First-principles data

solid La(C9H19N2)(C5Me5)2 (C9H19N2 has SMILES CCC(=NC(C)C)[N-]C(C)C), molecular solid, space group: P21/c, formula units per primitive cell: 4, packing: hypothetical, from the Y analog; rev-vdW-DF2; average length of the La–N bonds 2.495 Å; average length of the La–C bonds 2.846 Å; min. intermol. C-H dist. 2.43 Å; shortest H···H contact between neighboring molecules 2.21 Å; shortest C···C contact between neighboring molecules 3.44 Å